Crystal  Space group  Case  Functional  Calculated band-gap energy [eV]  expt.
Mo₃NbS₈  R3m  -  r2SCAN  0.00  -
Sc₂As₂STe₅  R3m  -  BEEF-vdW  0.77  -
AlZn₂BaSi  Fmm2  -  HSE06  0.00  -
YTlSe2  R-3m  -  HISS  1.93  -
SnF4  I-43m  at 6 GPa  PBEsol0  4.38  -
Pd₈CuCo  Cmmm  pressurized to 3 GPa  HSE06  0.00  -
Ni₃IrCo₅  P31m  -  PBEsol+DMFT  0.00  -
Al₄AsS₃  I4/mmm  under uniaxial strain of +3.6% in the [001] direction, other dimensions fixed  HSE06  0.00  -
Ca2PbI6  C2/m  -  DD-r²SCANH  4.60  -
AuTi₃  I4/mmm  -  OFR2  0.00  AuTi3 (A15, Pm-3n): band gap 0 eV (a metal, no gap)
BaPbSe2  R-3m  -  mBJ  2.35  -
Al3N2P  I-4m2  -  LDA  0.19  -